First-principles data

[PBEsol] InGaBP3 in Cm: electron band mass = 0.35 m_e
[revPBE0] CdZn3S3Te in Cm, +1.5% uniaxial strain along [100]: calculated direct gap E_g,dir = 1.865 eV, energy relative to the unstrained structure = 1.111 meV atom⁻¹, uniaxial normal stress (compression negative) = 1.009 GPa